{"formula": "radium oxide", "sg": "#194", "xc": "PET-MAD-S 1.6 (machine-learned potential)", "Voigt–Reuss–Hill shear modulus [GPa]": 16.22, "E_Hill [GPa]": 44.98, "ΔE relative to the B1 phase [meV/atom]": -13.43, "polycrystalline Poisson's ratio ν (Hill average)": 0.387, "vL (polycrystal) [km s⁻¹]": 3.143, "polycrystalline transverse sound velocity [km s⁻¹]": 1.351}